First-principles data

Within r2SCAN+U, the cesium vanadium fluoride CsVF5 (space group C2/c, monoclinic) is found to have a magnitude of e²qQ/h at the V site of 13.6 MHz and a highest V NQR frequency of 2.92 MHz.

Within r²SCAN, KRbSeO3 (space group P-3m1, trigonal) is found to have a ΔE_f of -1.61 eV/atom.

Within r2SCAN+rVV10, the cesium barium indium iodide Cs2BaIn2I6 (space group C2/m, monoclinic) is found to have a distance to the convex hull of 110 meV atom⁻¹, a cohesive energy (E_coh) of 2.93 eV/atom, a crystal density of 4.08 g/cc and a ΔH_f (incl. SOC) of -1.299 eV/atom.

FrLa(SeO4)2 (space group P-3) was studied in r²SCAN, where its V_zz at the Se nucleus equals -5.89 ×10²¹ V/m² and its electric field gradient asymmetry η at the selenium nucleus equals 0.00.